## Ga1 Ge1 Rb1 in P4/nmm, no. 129
r²SCAN+rVV10 results
modulus of rigidity (G): 14 GPa
Young's modulus (Y): 35 GPa